DFT results

| Crystal | Space group | Case | Functional | Remark | Result |
|---|---|---|---|---|---|
| cubic ZrTiMoCu | F-43m | Hf_Ti, 1 out of 8 | BEEF-vdW | doubtful: it includes the strain energy of another functional's geometry | substitutional energy -0.06 eV |
| orthorhombic BaLa2O4 | Cmcm | La_Ba (q = 0), 28-atom supercell, referenced to the pure elements | PET-OMat-S (machine-learned potential) | - | ΔEf -0.38 eV |
| orthorhombic ScZr2As | Cmcm | - | r²SCAN+SOC | - | density of states within about 0.4 eV of the Fermi energy 0.814 states/eV per atom |
| monoclinic MgCd2Zn3O6 | Pm | - | HSE | - | computed widest DOS gap near the Fermi level EF 1.840 eV; computed HOMO-LUMO gap 1.840 eV |
| Hf4NiSi | P4/mcc | (101) surface, 6.0 Å film | HSE | - | density of states within about 0.2 eV of the Fermi energy 0.650 states/eV per atom |
| WHg2TlF6 | Immm | (001) surface, 9.7 Å film | GGA-PBEsol | - | surface energy 0.05 J m⁻² |
| Rb2ReI6 | Fm-3m | (111) surface, 13.0 Å film | HSE | not the ground state | surface energy 0.04 J m⁻² |
| lonsdaleite Si | - | (10-11) facet, 7.3 Å slab, dangling bonds saturated with H | r²SCAN | - | surface formation energy with respect to the bulk and H2 molecules 0.316 J m⁻² |